With revTPSS, we obtain for Nb<sub>4</sub>Ru<sub>8</sub>Li<sub>3</sub>In (space group Pm-3m) (remark: doubtful: it includes the strain energy of another functional's geometry) a NbRu<sub>2</sub>Li–NbRu<sub>2</sub>In mixing energy (Fm-3m endmembers as reference) of 28.52 meV atom⁻¹.